gaseous BCl(NMe2)2, name: chlorobis(dimethylamino)borane
functional: B2GP-PLYP-D3(BJ)//ωB97X-D3(BJ)
remark: not checked against measurements
adiabatic ionisation potential (AIP): 7.92 eV

an O vacancy with added 2 H near the interface of amorphous Al2O3 on amorphous InGaZnO4, 1.5 Å into the amorphous InGaZnO4 from interface 1
functional: HISS
remark: one site in one model; the glass itself may hold the carrier; the passivant doesn't stay bonded at the defect; includes a wider rearrangement of the stack; the same calculation in HSE06 missed its lab check
(+4/+2) charge transition level above the VBM of amorphous InGaZnO4: 3.03 eV

porous methylated silica glass (SiCOH) containing two CH3 groups per three Si (modeled by Si27C18O45H54), reaction Si-O + HF → Si-F + H-O of one molecule with one Si-O bond, a single 1.64 Å bond, picked for its low TS energy, between the attacked Si (bound to 3 O, 1 C) and the leaving O (bound to 2 Si, bond angle 128°)
functional: r2SCAN on r2SCAN+rVV10 geometries
remark: not checked against measurements; the glass is a bond-switching model
E(pre-reaction complex) − E(empty glass) − E(free molecule): -0.27 eV

Al-terminated θ-CuAl2(110) / about 10 Å of melt-quenched TaN / Al-terminated θ-CuAl2(110) junction, minimum-energy sample out of 3 small ones, bottom layer first, close-packed directions ∥
functional: PBEsol + Landauer transport
remark: the same calculation in r2SCAN missed its lab check on sharp joins of pure metals; a learned potential made the glass
specific resistance: 4.48 fΩ m²
mean electron reflectance: 80.3 %
area-normalised Landauer conductance, G/A: 0.1795 ×10¹⁵ S/m²